Computed values

## sodium lanthanum oxide (I4$_1$/amd, no. 141)
PBEsol results
volume per atom: 16 A^3/atom

## SmTaO4 (I41/amd)
PBE results
volume per atom: 16 A^3/atom